DFT results

| Compound | Space group | System | Functional | Remark | Result | lab value |
|---|---|---|---|---|---|---|
| triclinic PtBr2I2 | P-1 | - | rVV10 | - | theoretical widest gap near the Fermi level 0.612 eV; theoretical gap between filled and empty levels 0.612 eV | - |
| Zr3Se4Te2 | - | neutral missing Se atom (v(Se)) (site 1 of 2) in a sheet, cell size N_atoms = 27 | HISS | - | theoretical widest gap near the Fermi level 0.857 eV | - |
| Sr2HgPBi | P-1 | Sn substituting for Bi, 1 in 6 | rev-vdW-DF2 | doubtful: the k-points may have missed a band edge, or a crossing of bands | theoretical widest gap near the Fermi level 0.261 eV | - |
| scheelite lithium yttrium tetrafluoride | - | Sc replacing Y (Sc(Y)), 1 out of 4 | PBEsol | - | theoretical widest gap near the Fermi level 6.464 eV; theoretical gap between filled and empty levels 6.464 eV | undoped LiYF4 (scheelite, I41/a): band gap = 10.3 eV (single crystal) |
| monoclinic strontium tantalum vanadium oxide (SrTa2V2O11) | Cm | Nb replacing Ta (Nb(Ta)) (site 2 of 2), 1 out of 4 | HISS | - | theoretical widest gap near the Fermi level 4.888 eV; theoretical gap between filled and empty levels 4.888 eV | - |
| triclinic Sb6SSe3Te5 | P1 | - | HSE06+D3(BJ) | - | theoretical widest gap near the Fermi level 0.435 eV; theoretical gap between filled and empty levels 0.435 eV | - |
| Na2In2SiS6 | Cc | neutral Na vacancy (5-fold site), 44-atom cell | HISS | - | theoretical widest gap near the Fermi level 2.149 eV; theoretical gap between filled and empty levels 1.716 eV; net spin moment of the cell 1 μB; largest spin moment on one atom 0.412 μB | undoped Na2In2SiS6 (monoclinic, Cc): band gap = 3.27 eV |
| tetragonal magnesium cadmium zinc selenide (MgCd6ZnSe8) | I-4m2 | neutral interstitial H (H(i)), cell size N_atoms = 32 | HSE06 | - | theoretical widest gap near the Fermi level 1.508 eV; theoretical gap between filled and empty levels 0.000 eV | - |
| BaSbGaS4 | P21/m | Zn substituting for Ga, 1 in 4 | HSE06 | - | theoretical widest gap near the Fermi level 2.529 eV; theoretical gap between filled and empty levels 0.000 eV | - |
| monoclinic sodium hexafluoronickelate(III) | P2_1/c | - | HSE06 | - | theoretical widest gap near the Fermi level 3.265 eV; theoretical gap between filled and empty levels 3.265 eV; largest spin moment on one atom 0.864 μB | - |
| triclinic LiC2HO2 | P-1 | N replacing O (N(O)) (site 2 of 2), 1 out of 16 | GW (G₀W₀@r2SCAN) | - | theoretical widest gap near the Fermi level 4.996 eV; theoretical gap between filled and empty levels 4.996 eV | - |
| trigonal Ca2TeCl2 | P-3m1 | Br replacing Te (Br(Te)), 1 out of 6 | HSE06 | - | theoretical widest gap near the Fermi level 3.397 eV; theoretical gap between filled and empty levels 0.000 eV | - |